Calculated properties

Formula; Case; Method; Remark; Harmonic vibrational wavenumber ν̃ [cm^-1]
(101) surface of α-cristobalite SiO2 with 4.9 Q³ silanols/nm²; band of the O-H stretch of hydrogen-bonded OH bonded to Al and Si (one mode per cell) at the reacting site after the step O-SiMe3* + AlCl3 → O-AlCl2* + SiMe3Cl (earlier: SiMe3(NMe2) binds at O-H and loses NMe2 as HNMe2), cell covering 1.6 square nanometres; PBEsol; "such values missed their lab check in r2SCAN+rVV10; the product may have lower forms"; 2772